DFT results

compound  case  theory  remark  lower limit of log10(uptake rate on TiN(100) / uptake rate on SiO₂) at 150 °C  lower limit of log10(uptake rate on TiN(100) / uptake rate on SiO₂) at 250 °C  lower limit of log10(uptake rate on TiN(100) / uptake rate on SiO₂) at 350 °C  upper bound on log10(r_TiN(100)/r_SiO₂) at 150 °C  upper bound on log10(r_TiN(100)/r_SiO₂) at 250 °C  upper bound on log10(r_TiN(100)/r_SiO₂) at 350 °C
bare TiN(100) versus amorphous SiO2 with 4.1 OH per nm²  initial uptake of RuO4 after the inhibitor trimethoxy(propyl)silane (100 Pa; a layer with a one-molecule gap in each cell wherever it stays), precursor at 10 Pa  transition-state theory on r2SCAN+rVV10 (no better than guessing on published processes)  this method missed its lab check on sticking probabilities; first steps on ideal surfaces, not a film's selectivity; one patch of a glass that a learned potential made; the limits are for a further step that takes 1 s or no time; the slab has a lower form; this approach missed its lab check on selectivity; uptake on TiN(100) may be too high  11.3  10.0  9.1  23.4  22.0  21.1